- [Cu(H2O)6]³⁺(aq), geometry: octahedral, multiplicity: 3: ωB97M-V/SMD//B3LYP-D4 with no outer waters copper–water Wiberg bond order (WBO) 0.26